Computed values

PBEsol on rescaled r²SCAN geometries gives a freestanding 1.73-nm-thick (100)-oriented thin film of Mo [Im-3m] (number of atomic layers N = 11) a Fermi-level DOS per atom of 0.769 states/(eV atom).
r²SCAN+rVV10//PBE0-D3(BJ) predicts that the gas-phase reaction Ir(CH2CHCHCH2)Cp → Ir(CH2CHCHCH2) + Cp (remark: not checked against measurements) has a ΔH_r(T = 298 K) of 501.3 kJ/mol.
RPBE//rev-vdW-DF2 gives c-C(CH2CH3)CH2CH2CH2CH/Ir(211) (remark: the same calculation in rev-vdW-DF2 missed its lab check) an adsorbate binding energy (negative = attractive) of -0.79 eV and a formation energy referenced to gas-phase CH4 and H2 of 6.01 eV.
LAK ΔSCF on r²SCAN geometries gives an In atom (with a share of the trapped electrons; neighbours O at 2.12, 2.15, 2.20 and 2.33 Å; nearest metal In at 2.95 Å; 5.94 Å from the defect) at interstitial H (charge -1; as a hydroxyl; nearest metals Zn at 2.2 Å, Zn at 2.4 Å, In at 2.6 Å, In at 2.6 Å and In at 2.7 Å) in amorphous In-Zn oxide (In:Zn = 1:1) (remark: not checked against measurements; a learned potential made the glass; metals trap two of the electrons, and in HSE06 such forms are almost never as stable as charge +1; includes a lasting rearrangement of the glass; without the cell's charged background, about 0.2 eV higher per unit of positive charge) an indium 3d core-level binding energy minus its mean value in the film without defects of -0.08 eV.